At the HSE06 level, B5NAs2Sb2 (space group R3m) shows a V/N of 14 Å³/atom. At the HSE12 level, Mo15Ta (space group Pm-3m) (+1.5% biaxial strain in the (001) plane) shows a V/N of 16 Å³/atom. According to r2SCAN+SOC, HfZr4SiN2 (space group P-6m2) (-1.2% biaxial strain in the (0001) plane) has a V/N of 16 Å³/atom. According to r²SCAN, Pb3Ge2Sn (space group I-4m2) (-2.25% biaxial strain in the (001) plane) has a V/N of 33 Å³/atom.